First-principles data

At the r²SCAN + a Boltzmann size-effect model level, Lu2Ni2In intermetallic (space group Cmmm, orthorhombic) (upper face (011), I parallel to the (011) plane and ⊥ [100], single grain, diffuse surfaces (p = 0), lattice parameters with a less than b) (remark: not checked against measurements; its bulk resistivity comes from a calculation that missed its lab check) shows a resistivity of a 5 nm wide square wire at 295 K of 84.8 μΩ cm, a resistivity of a 10 nm wide square wire at 295 K of 58.2 μΩ cm and a resistivity of a 20 nm wide square wire at 295 K of 45.0 μΩ cm.
According to r²SCAN + a Boltzmann size-effect model, LuCu2 intermetallic (space group Imma, orthorhombic) (J ⟂ [11-1] within the (101) surface plane, single crystal, Fuchs-Sondheimer-type diffuse surfaces with p = 0) (remark: not checked against measurements; its bulk resistivity comes from a calculation that missed its lab check) has a resistivity of a 5 nm wide square wire at 295 K of 51.4 μΩ cm, a resistivity of a 10 nm wide square wire at 295 K of 36.1 μΩ cm and a resistivity of a 20 nm wide square wire at 295 K of 28.5 μΩ cm.
According to r²SCAN + a Boltzmann size-effect model, ScPtGa (space group Pnma) ((010) top surface, current in that plane and perpendicular to [100], single crystal with fully diffuse surfaces) (remark: not checked against measurements; its bulk resistivity comes from a calculation that missed its lab check) has a resistivity of a 5 nm wide square wire at 295 K of 81.9 μΩ cm, a resistivity of a 10 nm wide square wire at 295 K of 61.5 μΩ cm and a resistivity of a 20 nm wide square wire at 295 K of 51.1 μΩ cm.
According to r²SCAN + a Boltzmann size-effect model, CaNiIn4 (space group Cmcm) ((101) top surface, current in that plane and perpendicular to [10-1], single crystal with fully diffuse surfaces) (remark: not checked against measurements; its bulk resistivity comes from a calculation that missed its lab check) has a resistivity of a 5 nm wide square wire at 295 K of 56.2 μΩ cm, a resistivity of a 10 nm wide square wire at 295 K of 39.5 μΩ cm and a resistivity of a 20 nm wide square wire at 295 K of 30.5 μΩ cm.
At the PBEsol + a Boltzmann size-effect model level, TaIr (space group Pmma) ((001) top surface, current in that plane and perpendicular to [010], single crystal with fully diffuse surfaces) (remark: not checked against measurements; its bulk resistivity comes from a calculation that missed its lab check; the lattice has imaginary phonons at 295 K in one or more functionals) shows a resistivity of a 5 nm wide square wire at 295 K of 65.6 μΩ cm, a resistivity of a 10 nm wide square wire at 295 K of 55.2 μΩ cm and a resistivity of a 20 nm wide square wire at 295 K of 50.0 μΩ cm.
At the r²SCAN + a Boltzmann size-effect model level, LaCu2Si2 (lanthanum copper silicide) (space group I4/mmm, tetragonal) (J ⟂ [010] within the (100) surface plane, single crystal, Fuchs-Sondheimer-type diffuse surfaces with p = 0) (remark: not checked against measurements; its bulk resistivity comes from a calculation that missed its lab check) shows a resistivity of a 5 nm wide square wire at 295 K of 37.4 μΩ cm, a resistivity of a 10 nm wide square wire at 295 K of 24.9 μΩ cm and a resistivity of a 20 nm wide square wire at 295 K of 18.3 μΩ cm.
According to r²SCAN + a Boltzmann size-effect model, MoB (molybdenum monoboride) (space group I4_1/amd, tetragonal) (J ⟂ [010] within the (101) surface plane, single crystal, Fuchs-Sondheimer-type diffuse surfaces with p = 0) (remark: not checked against measurements; its bulk resistivity comes from a calculation that missed its lab check) has a resistivity of a 5 nm wide square wire at 295 K of 45.7 μΩ cm, a resistivity of a 10 nm wide square wire at 295 K of 30.5 μΩ cm and a resistivity of a 20 nm wide square wire at 295 K of 23.0 μΩ cm.